First-principles data

r2SCAN gives Mn₂V₃Pt₂Ni₃ (P4/mmm, tetragonal) (remark: doubtful) a formation energy from the elements of -0.33 eV atom⁻¹.

rMS-RPBEl predicts that SiGe (R3m, rhombohedral) has a formation energy from the elements of 0.02 eV atom⁻¹.

r2SCAN predicts that Zr₄TiCrN₆ (C2/m, monoclinic) has a formation energy from the elements of -1.53 eV atom⁻¹.

PET-OMat-S (machine-learned potential) predicts that CdIrNiGa (F4̄3m, cubic) has a formation energy from the elements of -0.05 eV atom⁻¹.

optB88-vdW predicts that GeSi₅ (P2/c, monoclinic) (remark: doubtful: it includes the strain energy of another functional's geometry) has a formation energy from the elements of 0.01 eV atom⁻¹.

PBEsol gives CaLi₄P₂ (R3̄m, rhombohedral) a formation energy from the elements of -0.86 eV atom⁻¹.

rVV10 gives Sn₃Se₂Te₄ (P3̄m1, trigonal) a formation energy from the elements of -0.16 eV atom⁻¹.

LDA predicts that Pt₃Ag₅ (Cmmm, orthorhombic) (remark: doubtful: it includes the strain energy of another functional's geometry) has a formation energy from the elements of 0.07 eV atom⁻¹.

SCAN gives SiPb (I4̄m2, tetragonal) a formation energy from the elements of 0.62 eV atom⁻¹.

rMS-RPBEl predicts that OsGaO₄ (P2₁/c, monoclinic) (remark: doubtful: it includes the strain energy of another functional's geometry) has a formation energy from the elements of -1.02 eV atom⁻¹.

LDA gives HfPt2SSe5 (P3m1) (remark: doubtful: it includes the strain energy of another functional's geometry) a formation energy from the elements of -0.71 eV atom⁻¹.

HSE06 gives CrIr₂Ge (Fm3̄m, cubic) (remark: doubtful: it includes the strain energy of another functional's geometry) a formation energy from the elements of -0.27 eV atom⁻¹.